Cl<sub>2</sub> on free-standing single-layer h-BN, not dissociated, surface concentration 0.74E14 cm-2 by RPBE-D3//r²SCAN+rVV10 (remark: not checked against measurements) -> E<sub>ads</sub> (negative for stable adsorption) -0.22 eV
beta-silicon nitride (space group P6<sub>3</sub>/m, #176), Ti–H complex (Ti<sub>Si</sub>–H<sub>i</sub>), charge 0, spin 1/2, about Cs symmetry, nucleus: Si with 4 N at 1.67 to 1.75 Å, 3.02 Å from the atom with the most spin, mean of 2 alike by r²SCAN on HSE06 geometries -> integrated spin magnetization in the atom's Voronoi volume 0.006 electrons
the Σ65 (810)[001] symmetric tilt grain boundary in fcc Rh by r²SCAN -> smallest distance between two Rh atoms 2.31 angstrom
cubic CPbY<sub>3</sub> (space group Pm-3m, #221), r²SCAN geometry by r²SCAN + spin-orbit coupling + Boltzmann transport with a constant mean free path (remark: the same calculation in r2SCAN missed its lab check) -> n<sub>H</sub>(295 K) from the magnitude of the mean Hall coefficient 0.943 ×10²² cm⁻³, Hall mobility at 295 K normalized to a 1 nm mean free path 3.04 cm2/V·s
a shorted capacitor of polar (Pca21) Hf0.5Zr0.5O2 (111) between Ru(0001) electrodes, 6 cation planes thick, ordered alloy, hcp Ru strained to fit the film, abrupt single-domain model, polarization counted from cubic fluorite, with 1/4 O added for each outermost cation at its top interface by PBEsol with a finer k-mesh on r²SCAN+rVV10 geometries (remark: not checked against measurements) -> energy of the up-polarized state relative to the down-polarized state -0.32 J m-2
tetragonal LaOs<sub>2</sub>Si<sub>2</sub> (space group I4/mmm, #139) by RPBE + Boltzmann transport (remark: the same calculation in r2SCAN missed its lab check) -> electrical resistivity due to phonon scattering at 295 K, current along a 26.9 uOhm cm, ρ<sub>ph</sub> along the c axis at 295 K 12.2 uOhm cm, directionally averaged electron-phonon resistivity at 295 K 19.2 uOhm cm
Si (silicon), Sn–H complex (Sn<sub>Si</sub>–H<sub>i</sub>), charge 0, spin 1/2, about C3v symmetry, nucleus: Si with 1 H at 1.56 Å, 3 Si at 2.34 to 2.35 Å and 1 Sn at 2.83 Å, 2.83 Å from the atom with the most spin by HSE06 (remark: this charge is never the stable one; sensitive to the k-mesh; the isotropic part lacks core polarization) -> weakest principal silicon-29 hyperfine coupling 2.92 MHz, middle principal silicon-29 HFC value by magnitude 2.92 MHz, silicon-29 hyperfine interaction along the principal axis of strongest coupling 7.22 MHz
gas-phase reaction TaCl5(thf) → TaCl5 + THF, thf: tetrahydrofuran by a collision-limit estimate on ωB97M-V//PBE0-D3(BJ) (remark: not checked against measurements) -> upper-limit estimate of log10(k<sub>∞</sub> / s⁻¹) at T = 200 °C 7.1, upper-limit estimate of log10(k<sub>∞</sub> / s⁻¹) at T = 300 °C 9.1, upper-limit estimate of log10(k<sub>∞</sub> / s⁻¹) at T = 400 °C 10.5
PH<sub>3</sub>* on tetragonal MoSi<sub>2</sub>(110) (Mo/Si termination) by rev-vdW-DF2 -> change in zero-point energy upon adsorption 0.09 eV, q<sub>ads</sub> (Bader) 0.00 e, adsorption-induced work function shift Δφ for a surface area of 1.25 nm² per adsorbate -0.30 eV, maximum harmonic vibrational wavenumber of the adsorbate 2304 cm-1
AlN(0001):H, reaction GaH(g) + H* → GaH2* (insertion in a surface bond) at a surface Al atom, θ_H = 0.75 ML, cell area 1.00 nm² by transition-state theory on rev-vdW-DF2//r²SCAN+rVV10 (remark: not checked against measurements) -> log10 of the surface reaction rate constant in s⁻¹, starting from the adsorbed state, at 1100 °C 8.7, log10 of the surface reaction rate constant in s⁻¹, starting from the adsorbed state, at 1350 °C 9.4, log10 of the surface reaction rate constant in s⁻¹, starting from the adsorbed state, at 1600 °C 10.0
wurtzite InN (space group P63mc), Sn on In's site, charge +1 by r²SCAN -> on-site force constant of Sn along the softest direction 20.0 eV/Å², middle eigenvalue of the on-site force-constant matrix of Sn 20.9 eV/Å², Sn self-force constant along the stiffest principal axis 20.9 eV/Å²
Zr (space group P63/mmc), N migration by the interstitial mechanism, in the fastest direction, nearly isotropic, under 1 bar each of NH3 and H2, as if the solution stayed dilute and no compound formed by r²SCAN+rVV10 + harmonic transition-state theory on rescaled r²SCAN geometries and vibrations (remark: the same calculation in r2SCAN missed its lab check on diffusivities; beyond the dilute limit, so only a formal value) -> log10 P (permeability in atoms/m/s, T = 100 °C) 39.1, log10 P (permeability in atoms/m/s, T = 400 °C) 32.4, log10 P (permeability in atoms/m/s, T = 800 °C) 29.5
amorphous InGaZnO<sub>4</sub> with a low mass density of 5.53 g cm⁻³, O atom (bonded to 2 Ga and 1 Zn at 1.82 to 2.03 Å) (the higher in coupling of 2 such), non-defective cell, melt-quench realization 8 by LAK on r²SCAN geometries (remark: such values missed their lab check; a learned potential made the glass) -> ¹⁷O quadrupolar coupling constant C_Q 4.84 MHz
uncovered (111) face of aluminum, N atom (in C2H6N; bonded to 2 C, and to 2 Al of the surface) of the adsorbed product of the step SiMe3* → SiMe2* + Me* (earlier: SiMe3(NMe2) dissociates at its bond to NMe2), surface concentration Γ = 0.91 nm⁻² by PBEsol ΔSCF on r²SCAN+rVV10 geometries (remark: not checked against measurements; the product may have lower forms) -> N 1s binding energy plus the adsorbate-free surface's work function, minus the 1s binding energy of N bonded to 2 C and one Si in gas-phase Me3SiNMe2 -0.78 eV
HfO<sub>2</sub>:Y,F (Pbcn, Y cation fraction 3.12%, F anion fraction 1.56%), fully relaxed, single Hf<sub>31</sub>YO<sub>63</sub>F SQS by HSE06 on r²SCAN+rVV10 geometries (remark: not checked against measurements) -> energy relative to the polar orthorhombic Pca2_1 phase 3.7 meV per formula unit
the gas-phase dissociative ionization e⁻ + SOF2 → SF2⁺ + O + 2 e⁻ by B2GP-PLYP-D3(BJ)//ωB97X-D3(BJ) (remark: not checked against measurements) -> thermodynamic threshold energy at 0 K 15.40 eV